{"compound": "LaNiBi", "space_group": "P63/mmc", "method": "optB88-vdW", "enthalpy of formation [eV per atom]": -0.51}